DFT results

(001) Ca6Pd5 surface in Immm, #71 / r2SCAN meta-GGA / O adsorption energy (r2SCAN) -2.21 eV / r²SCAN adsorption energy of CO -1.41 eV / ΔE(O*) − ΔE(CO*) computed with r2SCAN -0.808 eV
(111) FeCo3 surface in Pm-3m, #221 / r2SCAN meta-GGA / O adsorption energy (r2SCAN) -0.74 eV / N adsorption energy (r2SCAN) -0.66 eV / E_ads(N) − E_ads(O) (r2SCAN) 0.074 eV
ScPtSi2 in Pnma, (100) surface, slab: large / r2SCAN meta-GGA / O adsorption energy (r2SCAN) -2.09 eV
PaMnSi in Pnma, (101) surface / r2SCAN meta-GGA / O adsorption energy (r2SCAN) -3.25 eV / N adsorption energy (r2SCAN) -2.95 eV / E_ads(N) − E_ads(O) (r2SCAN) 0.299 eV
(110) Zr2TcCo surface in Fm-3m, #225 / r2SCAN meta-GGA / O adsorption energy (r2SCAN) -2.58 eV / C adsorption energy (r2SCAN) 0.80 eV / E_ads(C) − E_ads(O) (r2SCAN) 3.382 eV
(010) CoPd2Te2 surface in Ibam, #72 / r2SCAN meta-GGA / O adsorption energy (r2SCAN) 2.32 eV / r²SCAN adsorption energy of CO -0.38 eV / ΔE(O*) − ΔE(CO*) computed with r2SCAN 2.703 eV
(101) NdNiGa surface in Pnma, #62 / r2SCAN meta-GGA / O adsorption energy (r2SCAN) -1.78 eV / C adsorption energy (r2SCAN) 2.10 eV / E_ads(C) − E_ads(O) (r2SCAN) 3.89 eV
(11-20) Fe5Co2 surface in R-3m, #166 / r2SCAN meta-GGA / O adsorption energy (r2SCAN) -1.039 eV
(10-11) Fe3AlC surface in R-3m, #166 / r2SCAN meta-GGA / O adsorption energy (r2SCAN) -0.80 eV / N adsorption energy (r2SCAN) -0.55 eV / E_ads(N) − E_ads(O) (r2SCAN) 0.247 eV
Ta2Nb2C3 in C2/m, (31-1) surface / r2SCAN meta-GGA / O adsorption energy (r2SCAN) -1.834 eV
(102) UCoAs2 surface in P4/nmm, #129 / r2SCAN meta-GGA / O adsorption energy (r2SCAN) -2.39 eV / C adsorption energy (r2SCAN) 2.95 eV / E_ads(C) − E_ads(O) (r2SCAN) 5.34 eV
MgCuAl2 in Cmcm, #63 / r2SCAN meta-GGA / O adsorption energy (r2SCAN) -2.057 eV
(112) Mo2CoB2 surface in Immm, #71 / r2SCAN meta-GGA / O adsorption energy (r2SCAN) -1.41 eV / N adsorption energy (r2SCAN) -1.28 eV / E_ads(N) − E_ads(O) (r2SCAN) 0.132 eV
(110) SrCu7O12 surface in Im-3, #204 / r2SCAN meta-GGA / O adsorption energy (r2SCAN) 2.74 eV / r²SCAN adsorption energy of OH 0.87 eV / ΔE(O*) − ΔE(OH*) computed with r2SCAN 1.88 eV
(110) Sm2Fe15Co2 surface in Cm, #8 / r2SCAN meta-GGA / O adsorption energy (r2SCAN) -1.994 eV
Fe2CoAl in Immm, (112) surface / r2SCAN meta-GGA / O adsorption energy (r2SCAN) -0.99 eV / C adsorption energy (r2SCAN) 1.75 eV / E_ads(C) − E_ads(O) (r2SCAN) 2.733 eV
(001) Fe7Co4Ga surface in P-1, #2 / r2SCAN meta-GGA / O adsorption energy (r2SCAN) -0.836 eV
(010) Rh6CuIn5 surface in Cmmm, #65, slab: large / r2SCAN meta-GGA / O adsorption energy (r2SCAN) 1.04 eV
(210) CoNiSi surface in Pnma, #62 / r2SCAN meta-GGA / O adsorption energy (r2SCAN) -0.494 eV
(100) ScCo2Ni2InSn2 surface in P-4m2, #115, slab: large / r2SCAN meta-GGA / O adsorption energy (r2SCAN) -2.20 eV
(112) TiCo2B4 surface in Immm, #71 / r2SCAN meta-GGA / O adsorption energy (r2SCAN) -1.46 eV
Ti2GaSi3 in Amm2, (113) surface / r2SCAN meta-GGA / O adsorption energy (r2SCAN) -1.81 eV
(111) Mn2CoAl2B2 surface in Cmmm, #65 / r2SCAN meta-GGA / O adsorption energy (r2SCAN) -1.167 eV
(130) Zr3SiC surface in Cmcm, #63 / r2SCAN meta-GGA / O adsorption energy (r2SCAN) -3.515 eV